DFT results

SrLa2Cu6 in P6/mmm by r²SCAN → ΔE_f -0.13 eV/atom